formula; functional; remark; BDE at 0 K [eV]
gas-phase dissociation GaMe2(SiCl3) → GaMe(SiCl3) + CH3; ωB97M-V//ωB97X-D3(BJ); not checked against measurements; 3.18